Computed values

Task: estimate the r2SCAN+rVV10 result for MnTiTe2 (space group C2/m).
Answer: ρ 6.27 g/cc, E_compound − E_competing phases 29 meV atom⁻¹, cohesive energy Ec 4.02 eV atom⁻¹ and density of states at the Fermi energy 0.31 per eV per atom

Q: What does r2SCAN+U give for BeCu3O4 (space group P42/mmc)?
A: The ρ is 5.63 g/cc.

Task: estimate the r2SCAN result for Au4V (space group I4/m).
Answer: ρ 16.35 g/cc, E_compound − E_competing phases 17 meV atom⁻¹, cohesive energy Ec 3.76 eV atom⁻¹ and density of states at the Fermi energy 0.41 per eV per atom

Task: estimate the r2SCAN result for Fr2Te (space group Fm-3m).
Answer: ρ 5.03 g/cc and E_compound − E_competing phases -160 meV atom⁻¹

Task: estimate the r2SCAN result for BeMnCaP2 (space group P3m1).
Answer: ρ 3.10 g/cc, E_compound − E_competing phases 57 meV atom⁻¹ and cohesive energy Ec 4.04 eV atom⁻¹

Task: estimate the r2SCAN+rVV10 result for PtSr2H2I2 (space group P-3m1).
Answer: ρ 5.32 g/cc, E_compound − E_competing phases 84 meV atom⁻¹ and cohesive energy Ec 3.69 eV atom⁻¹

Q: What does r2SCAN give for MnLiP (space group Pbam)?
A: The ρ is 3.15 g/cc, the E_compound − E_competing phases is 34 meV atom⁻¹ and the cohesive energy Ec is 3.47 eV atom⁻¹.
In experiments on MnLiP (MnLiP type, P4/nmm), the density is 3.05 g/cm³ (measured density).

Task: estimate the r2SCAN result for ZnYbTlCl7 (space group Cm).
Answer: ρ 3.81 g/cc, E_compound − E_competing phases 115 meV atom⁻¹ and cohesive energy Ec 3.00 eV atom⁻¹

Q: What does r2SCAN give for NiSe (space group P42/mmc)?
A: The ρ is 6.17 g/cc, the cohesive energy Ec is 3.82 eV atom⁻¹ and the density of states at the Fermi energy is 0.271 per eV per atom.
Measurements on NiSe (phase not stated) find a density of 7.2 g/cm³ (300 K) and a cohesive energy of 728 kJ/mol (heats of formation).

Task: estimate the r2SCAN result for Ga2Ge7 (space group P-3m1).
Answer: ρ 5.39 g/cc, E_compound − E_competing phases 19 meV atom⁻¹, cohesive energy Ec 3.63 eV atom⁻¹ and density of states at the Fermi energy 0.08 per eV per atom

Task: estimate the r2SCAN result for GeMo2N4 (space group I-4m2).
Answer: ρ 7.06 g/cc, E_compound − E_competing phases 87 meV atom⁻¹, cohesive energy Ec 5.24 eV atom⁻¹ and density of states at the Fermi energy 0.38 per eV per atom

Q: What does r2SCAN give for body-centered tetragonal NbO2 (space group I41/a)?
A: The ρ is 5.88 g/cc, the E_compound − E_competing phases is -20 meV atom⁻¹ and the cohesive energy Ec is 6.83 eV atom⁻¹.
Experimentally, it has a density of 5.9 g/cm³ (X-ray) and a cohesive energy of 6.9272 eV per atom (tetragonal, 0 K).

Q: What does r2SCAN give for BeMn2Si3 (space group Amm2)?
A: The ρ is 5.34 g/cc, the E_compound − E_competing phases is -18 meV atom⁻¹ and the cohesive energy Ec is 4.31 eV atom⁻¹.

Q: What does r2SCAN+rVV10 give for Al2CuSiTe6 (space group P3)?
A: The ρ is 5.21 g/cc, the E_compound − E_competing phases is 115 meV atom⁻¹, the cohesive energy Ec is 3.35 eV atom⁻¹ and the density of states at the Fermi energy is 0.14 per eV per atom.

Task: estimate the r2SCAN result for Ir4B (space group Cmcm).
Answer: ρ 20.20 g/cc, E_compound − E_competing phases 194 meV atom⁻¹, cohesive energy Ec 6.86 eV atom⁻¹ and density of states at the Fermi energy 0.87 per eV per atom

Task: estimate the r2SCAN result for Ca2Pd3Ge (space group R-3m).
Answer: ρ 6.99 g/cc, E_compound − E_competing phases -17 meV atom⁻¹, cohesive energy Ec 4.20 eV atom⁻¹ and density of states at the Fermi energy 0.26 per eV per atom

Q: What does r2SCAN give for VCr4CuOS7 (space group R3m)?
A: The ρ is 3.84 g/cc, the E_compound − E_competing phases is 96 meV atom⁻¹ and the cohesive energy Ec is 4.38 eV atom⁻¹.

Q: What does r2SCAN+rVV10 give for TiNi3Te5 (space group P21/m)?
A: The ρ is 6.92 g/cc, the E_compound − E_competing phases is 20 meV atom⁻¹, the cohesive energy Ec is 3.98 eV atom⁻¹ and the density of states at the Fermi energy is 0.62 per eV per atom.

Task: estimate the r2SCAN+rVV10 result for InSbO3 (space group Pnma).
Answer: ρ 6.62 g/cc, E_compound − E_competing phases 63 meV atom⁻¹ and cohesive energy Ec 4.42 eV atom⁻¹

Task: estimate the r2SCAN result for Fe4AlGeSi4 (space group Pmma) (no spin).
Answer: ρ 6.06 g/cc, cohesive energy Ec 4.66 eV atom⁻¹ and density of states at the Fermi energy 0.243 per eV per atom

Q: What does r2SCAN give for Ti5SiSb2 (space group Cmcm)?
A: The ρ is 6.00 g/cc, the E_compound − E_competing phases is 67 meV atom⁻¹, the cohesive energy Ec is 4.78 eV atom⁻¹ and the density of states at the Fermi energy is 0.70 per eV per atom.

Q: What does r2SCAN give for LiLa2Mg2Ge3 (space group C2/m) (no spin)?
A: The ρ is 4.86 g/cc, the cohesive energy Ec is 3.79 eV atom⁻¹ and the density of states at the Fermi energy is 0.034 per eV per atom.

Task: estimate the r2SCAN result for AlSrSbO4 (space group P-1).
Answer: ρ 4.85 g/cc, E_compound − E_competing phases 64 meV atom⁻¹ and cohesive energy Ec 5.37 eV atom⁻¹

Q: What does r2SCAN give for Sc6Si (space group P-1)?
A: The ρ is 3.08 g/cc, the E_compound − E_competing phases is 55 meV atom⁻¹, the cohesive energy Ec is 4.37 eV atom⁻¹ and the density of states at the Fermi energy is 0.76 per eV per atom.

Q: What does r2SCAN give for BaSnSb2S6 (space group P-31c)?
A: The ρ is 4.22 g/cc, the E_compound − E_competing phases is 40 meV atom⁻¹ and the cohesive energy Ec is 3.62 eV atom⁻¹.

Q: What does r2SCAN+U+rVV10 give for SnMnMg2O6 (space group C2/m)?
A: The ρ is 4.84 g/cc and the E_compound − E_competing phases is 80 meV atom⁻¹.

Q: What does r2SCAN give for V7Co5H10 (space group P4/mmm)?
A: The ρ is 6.30 g/cc, the E_compound − E_competing phases is 80 meV atom⁻¹, the cohesive energy Ec is 3.76 eV atom⁻¹ and the density of states at the Fermi energy is 0.53 per eV per atom.

Task: estimate the r2SCAN result for Ge2TaO6 (space group C2).
Answer: ρ 5.89 g/cc, E_compound − E_competing phases 65 meV atom⁻¹ and cohesive energy Ec 5.84 eV atom⁻¹

Task: estimate the r2SCAN result for HfIn2O5 (space group P21/c).
Answer: ρ 8.06 g/cc, E_compound − E_competing phases 60 meV atom⁻¹ and cohesive energy Ec 5.69 eV atom⁻¹

Task: estimate the r2SCAN result for Na14Se3P4O16 (space group P1).
Answer: ρ 3.04 g/cc and cohesive energy Ec 4.34 eV atom⁻¹

Task: estimate the r2SCAN+U result for VMoO3 (space group R-3).
Answer: ρ 5.86 g/cc and E_compound − E_competing phases 1 meV atom⁻¹

Q: What does r2SCAN+rVV10 give for Ge3Se4 (space group Fd-3m)?
A: The ρ is 5.18 g/cc, the E_compound − E_competing phases is 138 meV atom⁻¹, the cohesive energy Ec is 3.41 eV atom⁻¹ and the density of states at the Fermi energy is 0.28 per eV per atom.